{"compound": "HfPd2Ag3", "space_group": "P4/mmm", "system": "(1 1 0) surface", "method": "PBEsol", "electron work function [eV]": 4.5}
{"compound": "V2Ru4ZnSn", "space_group": "P4/mmm", "system": "(103) surface", "method": "r2SCAN", "electron work function [eV]": 4.3}
{"compound": "LiCdIn2", "space_group": "P4/mmm", "system": "(2 2 1) surface", "method": "r2SCAN", "electron work function [eV]": 3.8}
{"compound": "Mn3Cu2As3", "space_group": "I4/mmm", "system": "(1 1 4) surface", "method": "r2SCAN", "electron work function [eV]": 4.6}
{"compound": "Zn2GaAl", "space_group": "R-3m", "system": "(0001) surface", "method": "r2SCAN+rVV10", "electron work function [eV]": 4.2}
{"compound": "YTa2N4", "space_group": "Cmcm", "system": "(1 3 0) surface", "method": "r2SCAN", "electron work function [eV]": 2.4}
{"compound": "HgAsP", "space_group": "I212121", "system": "(0 1 1) surface", "method": "r2SCAN", "electron work function [eV]": 5.2}
{"compound": "WB2 (tungsten diboride)", "space_group": "Pmmn", "system": "(0 1 0) surface", "method": "r2SCAN", "electron work function [eV]": 4.6}